First-principles data

Within PBEsol ΔSCF on r2SCAN+rVV10 geometries, a surface Ti atom (bonded to 3 N and 3 F; 1.3 Å below the surface's top heavy atom; one of 12 alike) of TiN(111), with a full layer of F in the places of the next N (remark: its lab check passed, but had no case like this; an idealized termination) is found to have a core-level Ti 2p3/2 binding-energy shift (relative to the substrate's own line) of -0.16 eV. Within DD-PBE0 on r2SCAN+rVV10 geometries, anatase TiO₂ with 1 Ti replaced by Si in a supercell of 8 formula units ((001) film, 0% epitaxial strain, P-42m structure) (remark: not checked against measurements) is found to have a computed band gap of 3.2 eV. Within PBE0-D3(BJ)/SMD//B3LYP-D4, the aqueous-phase hydrolysis of the Si-O linkage by H₃O⁺ in the Si(OH)₃-OSiF₃ cluster representing SiO₂ (3 added explicit waters, c(etchant) = 1 mol/L, along the associative path) (remark: this method missed its lab check; probably too high, as the hydronium must stay beside the bond) is found to have a Gibbs energy barrier at 25 °C (largest rise from the reactants or any minimum reached first) of 81.7 kJ/mol and a log10 of the Eyring rate per bond in s⁻¹ (25 °C, 1 mol/L of etchant) of -1.5. Within scalar-relativistic r2SCAN, an isolated neutral Te–Xe atom pair (CM-frame energies, classical scattering off the repulsive wall of the lowest electronic state found) (remark: not checked against measurements) is found to have a momentum-transfer cross section (at 100 eV) of 6.34 Å², a momentum-transfer cross section (at 300 eV) of 3.94 Å², a momentum-transfer cross section (at 1000 eV) of 2.18 Å² and a momentum-transfer cross section (at 3000 eV) of 1.15 Å². Within ωB97M-V//ωB97X-D3(BJ), the gas-phase dissociative electron attachment e⁻ + AlF3(PMe3) → AlF2(PMe3)⁻ (as loosely held pieces) + F (remark: not checked against measurements) is found to have a thermochemical threshold energy at 0 K of 5.77 eV. the gas-phase reaction Sc(acac)3 → Sc(acac)2(CH3) + CH3C(O)CHCO (acac: acetylacetonate) was studied in r2SCAN+rVV10//PBE0-D3(BJ) (remark: not checked against measurements), where its reaction enthalpy at 298 K equals 354.0 kJ/mol. Within PBEsol, the antipolar o-phase of HfO₂ with space group P 2_1/b 2_1/c 2_1/a (Pbca) (lattice-matched to the polar phase's (011) plane under -2% biaxial strain, in its own preferred orientation by energy) (remark: not checked against measurements) is found to have an energy relative to the polar Pca21 film of -20.5 meV per formula unit. 4H-SiC (P63mc) with N on 2.78% of the C sites (1.3×10²¹ cm⁻³) (periodic array of neutral dopants, site beside 4 Si (hexagonal), at the undoped r2SCAN lattice, site symmetry 3m, no spin-orbit coupling) was studied in TASK on r2SCAN geometries (remark: the same calculation in HSE06 missed its lab check; another form is close in energy, and other methods may prefer it), where its computed change in the band gap (undoped host with as many electrons in jellium) equals -0.035 eV, its optical effective mass (undoped host with as many electrons in jellium) equals 0.427 m_e and its unscreened plasma energy (undoped host with as many electrons in jellium) equals 2.08 eV. the aqueous cleavage of the Si-O bond of Si(OH)3-OAl(OH)3⁻ (a cluster model of a silicate of Al) by HF with H3O⁺ (3 further explicit waters, etchant at 1 mol/L, its parts already together, associative path) was studied in r2SCAN-D4/SMD//B3LYP-D4 (remark: this method missed its lab check; in ωB97M-V/SMD it lies below a neighboring minimum, so is no barrier from that side; includes the metal's uptake of water; the metal may hold too few waters; forms with a further bridge, which can be much lower, were left out), where its Gibbs energy of the second transition state relative to the separated reactants (2 H transfers, 25 °C) equals -15.2 kJ/mol and its Gibbs energy of the fourth transition state relative to the separated reactants (H transfer, 25 °C) equals -11.8 kJ/mol. A Si-on-Ni antisite in nickel disilicide (space group Fm-3m, #225) was studied in RPBE + dilute-defect thermodynamics with r2SCAN vibrations (remark: not checked against measurements; which defect holds an off-stoichiometry is unsure), where its log10 of the equilibrium concentration per lattice site at 400 °C (stoichiometric crystal) equals -7.3, its log10 of the equilibrium concentration per lattice site at 400 °C (0.2 at.% excess Ni) equals -10.2 and its log10 of the equilibrium concentration per lattice site at 400 °C (0.2 at.% excess Si) equals -3.4. Within ωB97X-D3(BJ), gaseous ReO3F⁻ (doublet, anion of: fluorotrioxorhenium) is found to have a Hirshfeld charge on the Re atom of 0.62 e, a least positive Hirshfeld charge on one O atom of -0.44 e, a most positive Hirshfeld charge on one O atom of -0.43 e, a Hirshfeld charge on the F atom of -0.32 e, a Hirshfeld spin population on the Re atom of 0.67 and a lowest Hirshfeld spin population on one O atom of 0.06. Within r2SCAN+rVV10, the reaction benzotriazole → C6H4N3* + H* (by C-H scission) on clean Mo(110) surface (supercell area of 1.12 nm²) (remark: not checked against measurements) is found to have a reaction energy (from the separated reactants to the adsorbed products) of -4.27 eV. Within r2SCAN ΔSCF on HSE06 geometries, a Si atom (bonded to 4 O at 1.60 to 1.62 Å; 6.0 Å into the amorphous SiO2 from the interface) in a stack of SiO₂ on (001) silicon (model 4) (remark: atoms' shifts narrowly missed their lab check; one small model of the interface; the frozen core made Si's shifts 12% too large in test molecules; includes this model's interface dipole) is found to have a core-level Si 2p binding-energy shift (relative to the mean line inside the Si) of 4.06 eV. Within rev-vdW-DF2//r2SCAN+rVV10, the etch step (*Ge)(*GeCl)(*Si)SiCl + Cl2(g) → (*Ge)(*Si)SiCl2 + *GeCl2 (Cl2 breaking the Si-Ge dimer bond) on Si₀.₅Ge₀.₅(100)-(2×1) surface, each dimer atom capped by one Cl (cell area 1.22 nm²) (remark: r2SCAN+rVV10 missed its lab check on barriers; a lower path may exist; one random arrangement of the alloy) is found to have an activation barrier (from the adsorbed state) of 0.93 eV, a transition-state energy (relative to the separated reactants) of 0.74 eV, a reverse barrier of 2.31 eV and an overall barrier (largest rise from any state to a later one) of 0.93 eV. Within PBE0-D3(BJ), gaseous ZrBr(OMe)3 is found to have a dipole moment of 3.92 D, a HOMO energy of -7.74 eV, a computed HOMO-LUMO gap of 7.28 eV, a zero-point energy of 328.7 kJ/mol, a standard entropy at 298 K of 500 J/(mol K) and a harmonic wavenumber of the strongest infrared band of 1207 cm-1. Within r²SCAN, a Ga atom (neighbours O at 1.84, 1.88 and 1.93 Å; H at 1.56 Å; nearest metal Zn at 3.02 Å; 1.56 Å from the defect) at an O vacancy holding one H (charge -1; as H on metal; the missing O was bonded to 2 Ga and 2 Zn; nearest metals Ga at 1.8 Å, Ga at 2.2 Å, Zn at 2.4 Å, Zn at 2.6 Å and Zn at 2.9 Å) in amorphous In-Ga-Zn oxide (In:Ga:Zn = 1:3:6) (remark: not checked against measurements; a learned potential made the glass; metals trap two of the electrons, and in HSE06 such forms are almost never as stable as charge +1; without the cell's charged background, about 0.2 eV higher per unit of positive charge; with the core hole its sign may differ) is found to have an initial-state Ga 1s binding-energy shift (relative to its element's mean in the defect-free film) of 0.36 eV and an initial-state Ga 1s binding-energy shift (relative to the same atom without the defect) of 0.14 eV.